DFT results

Li5HF4 (R-3m) by vdW-DF → calculated minimum vertical band gap 6.323 eV
calcium thiosilicate (Ca$_{2}$SiS$_{4}$) (P2$_{1}$/m, monoclinic) by M06 → calculated minimum vertical band gap 4.777 eV
beryllium zinc telluride (BeZn$_{5}$Te$_{6}$) (P3m1, trigonal) by GGA-PBEsol → calculated minimum vertical band gap 1.479 eV
Pb$_{2}$GeCl$_{6}$ (C2/m, monoclinic), fixed Pb$_{2}$GeBr$_{6}$ cell by DD-RSH-CAM → calculated minimum vertical band gap 4.989 eV
lead cadmium tin selenide (Pb$_{6}$CdSnSe$_{8}$) (P2/m, monoclinic) by HSEsol → calculated minimum vertical band gap 0.417 eV
B2Al4As5P (P3m1) by GGA-PBEsol → calculated minimum vertical band gap 0.270 eV
Ge$_{4}$SeTe$_{3}$ (Pm, monoclinic), +0.8% uniaxial strain parallel to [100] by HSE12s → calculated minimum vertical band gap 0.630 eV
C8H18N2Te4 (C2/m) by r²SCAN+D3(BJ) → calculated minimum vertical band gap 1.096 eV